First-principles data

LuP2O2N3 (space group P21/c), pair: N O by a learned potential, in random cells that it relaxed and DFT didn't => E$_{ord}$ (MLIP energies, cells relaxed with the MLIP and not DFT) 261 meV atom⁻¹
HgZnTe2 (space group I-42d) by HSE06 => theoretical direct band gap 1.05 eV, theoretical band-gap energy (incl. SOC) 0.75 eV
InBrCl$_{2}$ (space group P4$_{2}$/mnm) by HSE06 => theoretical energy gap 3.09 eV
Mo4Sb2O17 (space group P-1) by r2SCAN => atomic volume 12.3 Å³ per atom